| Compound | Symmetry | Method | Result |
|---|---|---|---|
| LiAg3TiSe4 | P-43m | DFT-HSE06 | computed Eg^dir 2.48 eV; computed E_gap with SO coupling 2.09 eV |
| Nb2Pd3Pt4 | C2/m | DFT-r2SCAN | imaginary part of the interband dielectric function at 3 eV 38; imaginary part of the interband dielectric function at 5 eV 7.7 |
| FeRu4Ir7 | P-1 | DFT-r2SCAN | computed E_gap with SO coupling 0.00 eV |
| ordered Cs0.8K0.2F | I4/m | DFT-r2SCAN | computed Eg^dir 6.28 eV |
| TaCoB | P21/m | DFT-r2SCAN | avg. Bader charge (Ta) 1.46 e; avg. Bader charge (Co) -0.31 e; avg. Bader charge (B) -1.15 e |
| Ca8Zn2Al | Immm | DFT-r2SCAN | mean atomic volume 31.6 Å3/atom |
| Cs3PrSm2Se6 | C2/m | r²SCAN+rVV10 | average electron effective mass 0.49 m₀ |
| KLiPa2S5 | I4/mcm | DFT-r2SCAN | m(Pa) 0.80 μB |
| ordered Hf1.5Zr0.5Rh | P4mm | DFT-r2SCAN | unscreened Drude plasma energy 4.13 eV; minimum unscreened ħω_p over polarizations 3.54 eV; lowest plasmon frequency 13.46 eV; solar absorptance αs (opaque) 42 %; daylight transmission at 10 nm thickness 17 %; width of the hyperbolic frequency range 0.00 eV |
| K2Y2PaSe6 | C2/m | r²SCAN+rVV10 | formation enthalpy -1.93 eV/atom |
| Sr2ZnMoN4 | Pmmn | DFT-r2SCAN | Zn quadrupolar coupling constant CQ (absolute value) 9.09 MHz; highest NQR transition frequency for Zn 2.53 MHz; electric field gradient Vzz at Mo -10.3 ×10²¹ V/m²; (Vxx − Vyy)/Vzz at the Mo site 0.15; Mo quadrupolar coupling constant CQ (absolute value) 5.49 MHz; highest NQR transition frequency for Mo 1.64 MHz |
| TiRhGa5 | P4/mmm | DFT-r2SCAN | ωp 5.25 eV; rms electron group velocity at EF 7.06 ×10⁵ m/s; product of electrical resistivity ρ and carrier mean free path λ 13.0 ×10⁻¹⁶ Ω m²; min. plasma freq. 4.04 eV; ωp,max 5.76 eV; resistivity–mean free path product along the best axis 10.9 ×10⁻¹⁶ Ω m² |
| KPuO(PO4) | C2/c | r²SCAN+U | Pu spin moment magnitude (with SOC) 3.30 μB; net spin magnetisation including spin-orbit coupling 3.85 μB per formula unit |
| La5AlS4 | I4/m | r²SCAN+rVV10 | ρλ figure of merit along the worst transport axis 33.0 ×10⁻¹⁶ Ω m² |
| Rb2ReI4Br2 | C2/m | r²SCAN+rVV10 | net magnetic moment μ 0.00 μ_B/atom |
| Tl2Sr(SeO4)2 | R-3m | DFT-r2SCAN | n-type DOS effective mass 0.74 m₀; electron effective density of states (Nc) at room temperature 1.6e+19 cm^-3; gap to the next-higher conduction band 0.70 eV; hole effective mass 4.2 m₀; density of states effective mass of holes 13 m₀; valence-band effective DOS at room temperature 1.2e+21 cm^-3 |